tetragonal ZnPd12Ti3 [P4/mmm]; r²SCAN; R(450 nm) 61 %; R(550 nm) 64 %; R(633 nm) 68 %; R(650 nm) 68 %
tetragonal CuLaPF [P4/nmm]; r²SCAN; R(450 nm) 45 %; R(550 nm) 39 %; R(633 nm) 39 %; R(650 nm) 40 %
tetragonal CoScAs2 [P4/nmm]; r²SCAN; R(450 nm) 50 %; R(550 nm) 56 %; R(633 nm) 60 %; R(650 nm) 60 %
hexagonal AuLuSi [P-6m2]; r²SCAN; R(450 nm) 52 %; R(550 nm) 61 %; R(633 nm) 56 %; R(650 nm) 55 %
monoclinic SnPd2Y [P21/m]; r²SCAN; R(450 nm) 31 %; R(550 nm) 44 %; R(633 nm) 58 %; R(650 nm) 58 %
tetragonal SnInPt5 [P4/mmm]; r²SCAN; R(450 nm) 64 %; R(550 nm) 63 %; R(633 nm) 60 %; R(650 nm) 60 %
tetragonal Al9Nb3Ti4 [P4/mmm]; r²SCAN; R(450 nm) 51 %; R(550 nm) 53 %; R(633 nm) 55 %; R(650 nm) 56 %
monoclinic Sn4Zn2Sr3 [C2/m]; r²SCAN; R(450 nm) 47 %; R(550 nm) 49 %; R(633 nm) 49 %; R(650 nm) 49 %
cubic Ga4Cu4Ca3 [I-43m]; r²SCAN; R(450 nm) 56 %; R(550 nm) 60 %; R(633 nm) 59 %; R(650 nm) 60 %
orthorhombic Rh6HfSc5 [Cmmm]; r²SCAN; R(450 nm) 31 %; R(550 nm) 40 %; R(633 nm) 55 %; R(650 nm) 57 %
Sr7Pt3 [Pnma]; r²SCAN; R(450 nm) 36 %; R(550 nm) 56 %; R(633 nm) 57 %; R(650 nm) 57 %
Heusler ScPd2In [Fm-3m]; r²SCAN; R(450 nm) 34 %; R(550 nm) 31 %; R(633 nm) 51 %; R(650 nm) 58 %